| Compound | Space group | Theory | Result |
|---|---|---|---|
| K4ZnAs2 | R-3m | r2SCAN+rVV10 | rms vibrational amplitude of potassium along a single axis at T = 298 K 0.180 Å; rms vibrational amplitude of zinc along a single axis at T = 298 K 0.143 Å; rms vibrational amplitude of arsenic along a single axis at T = 298 K 0.152 Å |
| olivine LiFeAsO4 | Pnma | r2SCAN+U | rms vibrational amplitude of lithium along a single axis at T = 298 K 0.153 Å; rms vibrational amplitude of iron along a single axis at T = 298 K 0.079 Å; rms vibrational amplitude of arsenic along a single axis at T = 298 K 0.071 Å; rms vibrational amplitude of oxygen along a single axis at T = 298 K 0.095 Å |
| Pr2ThS5 | Pnma | DFT-r2SCAN | rms vibrational amplitude of praseodymium along a single axis at T = 298 K 0.085 Å; rms vibrational amplitude of thorium along a single axis at T = 298 K 0.076 Å; rms vibrational amplitude of sulfur along a single axis at T = 298 K 0.089 Å |
| β-HgS | F-43m | r2SCAN+rVV10 | rms vibrational amplitude of mercury along a single axis at T = 298 K 0.210 Å; rms vibrational amplitude of sulfur along a single axis at T = 298 K 0.150 Å |
| Ni2InSbO6 | R3 | r2SCAN+U | rms vibrational amplitude of nickel along a single axis at T = 298 K 0.064 Å; rms vibrational amplitude of indium along a single axis at T = 298 K 0.062 Å; rms vibrational amplitude of antimony along a single axis at T = 298 K 0.052 Å; rms vibrational amplitude of oxygen along a single axis at T = 298 K 0.071 Å |
| Fe9Co7 | Pm-3m | DFT-r2SCAN | rms vibrational amplitude of iron along a single axis at T = 298 K 0.058 Å; rms vibrational amplitude of cobalt along a single axis at T = 298 K 0.058 Å |
| D019 ZrNi3 | P63/mmc | DFT-r2SCAN | rms vibrational amplitude of zirconium along a single axis at T = 298 K 0.064 Å; rms vibrational amplitude of nickel along a single axis at T = 298 K 0.070 Å |
| Zn2Mn2Nb2O9 | P-3c1 | r2SCAN+U | rms vibrational amplitude of zinc along a single axis at T = 298 K 0.104 Å; rms vibrational amplitude of manganese along a single axis at T = 298 K 0.085 Å; rms vibrational amplitude of niobium along a single axis at T = 298 K 0.067 Å; rms vibrational amplitude of oxygen along a single axis at T = 298 K 0.087 Å |
| spinel Zr3N4 | - | DFT-r2SCAN | rms vibrational amplitude of zirconium along a single axis at T = 298 K 0.063 Å; rms vibrational amplitude of nitrogen along a single axis at T = 298 K 0.068 Å |
| fingerite (Cu11V6O26) | - | DFT-r2SCAN | rms vibrational amplitude of copper along a single axis at T = 298 K 0.092 Å; rms vibrational amplitude of vanadium along a single axis at T = 298 K 0.072 Å; rms vibrational amplitude of oxygen along a single axis at T = 298 K 0.093 Å |
| MgWO4 | Pbcn | DFT-r2SCAN | rms vibrational amplitude of magnesium along a single axis at T = 298 K 0.079 Å; rms vibrational amplitude of tungsten along a single axis at T = 298 K 0.057 Å; rms vibrational amplitude of oxygen along a single axis at T = 298 K 0.078 Å |
| CaCu5-type SrCu5 | P6/mmm | DFT-r2SCAN | rms vibrational amplitude of strontium along a single axis at T = 298 K 0.098 Å; rms vibrational amplitude of copper along a single axis at T = 298 K 0.095 Å |